- Ga2V2O7 (space group C2/c): r²SCAN+U average spin moment per V atom including induced moments 1 μ_B
- orthorhombic VAlTlF₆ (space group Imma, No. 74): r²SCAN+U average spin moment per V atom including induced moments 3 μ_B
- orthorhombic VTl₂Br₅ (space group Cmcm, No. 63): r²SCAN+U+rVV10 average spin moment per V atom including induced moments 2 μ_B
- triclinic V₂TaAg₂S₆ (space group P1̄, No. 2): r²SCAN average spin moment per V atom including induced moments 2.26 μ_B
- monoclinic PbRuP₂O₈ (space group C2/m, No. 12): r²SCAN average spin moment per Ru atom including induced moments 2 μ_B
- Sr2FeAlO5 (space group Cmc21): r²SCAN+U average spin moment per Fe atom including induced moments 5 μ_B
- monoclinic WZn₂AgO₆ (space group P2₁/c, No. 14): r²SCAN average spin moment per Ag atom including induced moments 0.90 μ_B
- rhombohedral Eu₂PI (space group R3̄m, No. 166): r²SCAN+U average spin moment per Eu atom including induced moments 6.97 μ_B
- BaFe2(P2O7)F2 (space group Pmmn): r²SCAN+U average spin moment per Fe atom including induced moments 4 μ_B
- tetragonal IrVTi₂ (space group P4/mmm, No. 123): r²SCAN average spin moment per V atom including induced moments 1.84 μ_B
- K3FeO2 (space group P41212): r²SCAN average spin moment per Fe atom including induced moments 3 μ_B
- hexagonal Bi₂MnZr₃Sc₃ (space group P6̄2m, No. 189): r²SCAN average spin moment per Mn atom including induced moments 2.03 μ_B